First-principles data

crystal & symmetry & method & remark & formation enthalpy [eV atom⁻¹] \\
\hline
ordered Hg$_{0.2}$Zn$_{0.8}$Se$_{0.4}$Te$_{0.6}$ & R3m & rMS-RPBEl & doubtful: it includes the strain energy of another functional's geometry & -0.42 \\
PtTi & P4/mmm & RPA@r2SCAN & doubtful: it includes the strain energy of another functional's geometry & -0.91 \\
ordered LiAl$_{0.5}$Ga$_{0.5}$Te$_2$ & Pc & GAM & - & -0.43 \\
In$_3$PAs$_2$ & I-4m2 & r2SCAN+D3(BJ) & - & -0.37 \\